Simulation summary

Task: estimate the r²SCAN result for a (131)-oriented surface of ThReB4 (Cmmm, No. 65) (2 B termination above ReB).
Answer: azimuthally averaged tensile surface stress 3.6 N/m